First-principles data

formula	space group	method	formation energy [eV per atom]
Mg₂Pt₄Pd₂B	I4/mmm	DFT (PBEsol)	-0.66